Crystal & Case & Theory & Remark & E$_{IS}$ relative to neutral site + HF(g) [eV] & Final-state energy relative to the isolated neutral site and gas-phase HF [eV] \\
\hline
regular Al–O bond near the a-Al$_{2}$O$_{3}$/monolayer WSe$_{2}$ interface & 1.8 Å into the amorphous Al2O3 from interface 1, total charge 0, reaction: among the atoms of Al-O + HF, a step that breaks Al-O and O-H and forms Al-F and O-H & HISS & one path at one site in one model; an end point may not be fully relaxed; may include a change elsewhere in the stack; not checked against measurements & -1.33 & -0.61 \\